DFT results

We ran SCAN+rVV10 on Cr3MoFe2 (Amm2, #38) (remark: doubtful: it includes the strain energy of another functional's geometry) and found that its energy of mixing from Cr2Fe and Mo2Fe in the Fmmm structure is -44.15 meV/atom.
When CrMoFe (Cmmm, #65) is calculated with DFT-r2SCAN (remark: doubtful: the cell and its end members may not have kept one structure), the energy of mixing from Cr2Fe and Mo2Fe in the Fmmm structure is -108.1 meV/atom.